When neutral antimony on the selenium site (Sb<sub>Se</sub>) (site 2 of 2) in In<sub>4</sub>SbSe<sub>3</sub> (I4/mmm) (32-atom supercell, referenced to the pure elements) is calculated with r²SCAN+SOC (remark: doubtful: it includes the strain energy of another functional's geometry), the E<sub>f</sub> is 0.9 eV.
We ran r²SCAN+SOC on a neutral vacant titanium site (Va<sub>Ti</sub>) in Ba<sub>3</sub>Ti<sub>2</sub>S<sub>7</sub> (I4/mmm) (24-atom supercell, referenced to the pure elements) (remark: doubtful: it includes the strain energy of another functional's geometry) and found that its E<sub>f</sub> is 8.2 eV.
We ran MS-PBEl on neutral hydrogen at an interstitial site (H<sub>i</sub>) in La<sub>6</sub>Rh<sub>2</sub>CoPt (R3) (30-atom supercell, referenced to the pure elements) (remark: doubtful: it includes the strain energy of another functional's geometry) and found that its E<sub>f</sub> is -0.6 eV.
When a neutral Mg-on-Pb antisite (site 1 of 3) in MgPb3S3Se (R3m) (32-atom cell, from the pure elements) is calculated with DFT-LDA (remark: doubtful: it includes the strain energy of another functional's geometry), the E<sub>f</sub> is -1.1 eV.
When neutral selenium on the polonium site (Se<sub>Po</sub>) in Ba<sub>3</sub>Se<sub>2</sub>Po (P-3m1) (24-atom supercell, referenced to the pure elements) is calculated with HSE (remark: doubtful: it includes the strain energy of another functional's geometry), the E<sub>f</sub> is -0.9 eV.
When neutral carbon at an interstitial site (C<sub>i</sub>) in Y<sub>6</sub>Rh<sub>5</sub>Ga (C2/m) (24-atom supercell, referenced to the pure elements) is calculated with GGA-PBEsol, the E<sub>f</sub> is 0.8 eV.
When neutral lithium on the lanthanum site (Li<sub>La</sub>) in LiLaC<sub>2</sub>O<sub>6</sub> (C2/c) (40-atom supercell, referenced to the pure elements) is calculated with r²SCAN+rVV10, the E<sub>f</sub> is 10.1 eV.
When a neutral N interstitial in HfRh2Ga (P4/mmm) (32-atom cell, from the pure elements) is calculated with vdW-DF-cx (remark: doubtful: it includes the strain energy of another functional's geometry), the E<sub>f</sub> is -0.2 eV.
We ran GGA-PBEsol on neutral gallium on the bismuth site (Ga<sub>Bi</sub>) in Ga<sub>2</sub>BiSbO<sub>8</sub> (Cmmm) (48-atom supercell, referenced to the pure elements) (remark: doubtful) and found that its E<sub>f</sub> is 0.4 eV.
We ran HSE on neutral yttrium on the magnesium site (Y<sub>Mg</sub>) (site 1 of 2) in Mg<sub>2</sub>YBiO<sub>6</sub> (R3) (40-atom supercell, referenced to the pure elements) (remark: doubtful: it includes the strain energy of another functional's geometry) and found that its E<sub>f</sub> is -1.6 eV.
When a neutral vacant chlorine site (Va<sub>Cl</sub>) in Li<sub>2</sub>ClBr (P-4m2) (32-atom supercell, referenced to the pure elements) is calculated with WC (remark: doubtful: it includes the strain energy of another functional's geometry), the E<sub>f</sub> is 4.6 eV.
We ran r²SCAN+D3(BJ)+SOC on neutral krypton at an interstitial site (Kr<sub>i</sub>) in La<sub>2</sub>Pd<sub>6</sub>BSn (C2/m) (30-atom supercell, referenced to the pure elements) (remark: doubtful: it includes the strain energy of another functional's geometry) and found that its E<sub>f</sub> is 3.8 eV.
We ran r²SCAN on neutral selenium on the tellurium site (Se<sub>Te</sub>) (site 2 of 2) in Ge<sub>7</sub>S<sub>3</sub>Se<sub>2</sub>Te<sub>2</sub> (Cm) (42-atom supercell, referenced to the pure elements) (remark: doubtful: it includes the strain energy of another functional's geometry) and found that its E<sub>f</sub> is -0.6 eV.
We ran SOGGA on a neutral vacant lanthanum site (Va<sub>La</sub>) (site 2 of 3) in La<sub>5</sub>As<sub>4</sub>Bi (R-3m) (40-atom supercell, referenced to the pure elements) (remark: doubtful: it includes the strain energy of another functional's geometry) and found that its E<sub>f</sub> is 5.7 eV.
When neutral antisite germanium on the selenium sublattice in ordered GeS0.25Se0.25Te0.5 (#160) (32 atoms per supercell, pure elements as reference) is calculated with SevenNet-l3i5 (machine-learned potential), the E<sub>f</sub> is 1.2 eV.
When a neutral vacant lanthanum site (Va<sub>La</sub>) in La<sub>4</sub>Si<sub>3</sub> (I-43d) (La-rich case, periodic cell with 28 atoms) is calculated with r²SCAN, the E<sub>f</sub> is 3.8 eV.